1. wurtzite CuI, uniaxial strain ε = +1.6% along [0001]: PBE E_strain 1.239 meV per atom, stress along the uniaxial loading direction (positive for tension) 0.961 GPa
2. PbZrO3 (space group P4mm): GLLB-SC effective mass of electrons 0.38 m_e
3. Ni6TlAlN2 (space group P4/mmm), ε_biax = +2.25% in the (001) plane, all other strains zero: PBEsol mean nearest-neighbor separation 2.068 Å, shortest Al–neighbor distance in the first coordination shell 2.591 Å, d_max from Al to its first coordination shell 2.735 Å
4. LaYO3 (space group P3m1), +4.5% biaxial strain in the (10-10) plane, other dimensions held: MACE-MPA-0+D3(BJ) (machine-learned potential) E_strain 43.42 meV per atom, direction-averaged in-plane stress σip (positive for tension) 9.387 GPa